VMoF6 (No. 139) by PBEsol → spin polarisation near the Fermi level 98.45 %, largest spin moment on one atom 2.181 μB
Ru3CuAl6 (No. 156) by r²SCAN → volume 15 Å³ per atom
Hg3Zn2S5 (I-4m2), +1% uniaxial strain along [001] by PBEsol → energy relative to the unstrained cell 0.262 meV/atom, uniaxial stress, positive in tension 0.371 GPa
Li2GeSe3 (No. 44) by HSE06 → theoretical band gap 1.5 eV
ordered Ga0.75Al0.25N (No. 8) by PBEsol → electron effective mass 0.21 electron masses
LuAuP2 (P4/nmm) by r²SCAN → density 9.988 g/cm³, mean distance to the nearest neighbour 2.731 Å, lattice constant a 3.804 Å, lattice constant c 9.971 Å, mean distance from the Au site to its 8 nearest neighbours 2.707 Å
Mg2In3MnS8 (R-3m), at 1 GPa by PBEsol → theoretical band gap 0.0 eV
Y2SnC (No. 194) by PBEsol → bulk modulus 84 GPa